1. LuAcS3 in Pnma, Br on S's site: a hydrogen-like model (on r2SCAN+rVV10's band mass) (remark: a hydrogen-like estimate) deepest defect level from the nearest band edge (HSE06) 0.02 eV, Br donor level below the conduction band minimum (HSE06) 0.02 eV
2. GaAlAs2 in Pna21: DFT (r2SCAN) mass density 4.48 g/cm^3, E_compound − E_competing phases 13 meV per atom, atomisation energy per atom 3.57 eV atom⁻¹
3. rhombohedral Sr6ScAlB6O18 in R-3: DFT (r2SCAN) shear modulus G 55 GPa, Young's modulus 139 GPa
4. Sr8Mn2FeN8 in C2/m: DFT (r2SCAN) formation energy of the most stable exchange antisite pair 0.77 eV
5. monoclinic AlSrSiN3 in Cc: hybrid DFT (HSE06) calculated energy band gap 4.60 eV
6. triclinic ZnCu2GeTe2S2 (1 0 0) surface in P1: r2SCAN+rVV10 surface energy γ 0.54 J/m^2
7. orthorhombic Nb8KO14 in Pbam: DFT (r2SCAN) calculated energy band gap 0.00 eV
8. monoclinic Ti6CaO12 in C2/m: DFT (r2SCAN) shear modulus G 69 GPa, Young's modulus 183 GPa
9. monoclinic Pd3Ni2 (1 5 -1) surface in C2/c: DFT (r2SCAN) surface energy γ 1.56 J/m^2
10. orthorhombic Mo3Nb2O14 in Pmn21: DFT (r2SCAN) volume 14.2 Å³/atom
11. tetragonal Al8ZnNi10Hf in I4/m: DFT (r2SCAN) mass density 7.14 g/cm^3, E_compound − E_competing phases 34 meV per atom, atomisation energy per atom 4.75 eV atom⁻¹, DOS(EF) 0.39 per eV per atom
12. tetragonal AuPt7Mg2 (1 1 5) surface in P4/mmm: DFT (r2SCAN) surface energy γ 1.51 J/m^2